Calculated properties

[rev-vdW-DF2] elementary step CHNH2* → NH2* + CH* over Al/Cu-terminated CuAl2(101) (θ phase) (remark: this method missed its lab check): Ea from the adsorbed reactant = 1.07 eV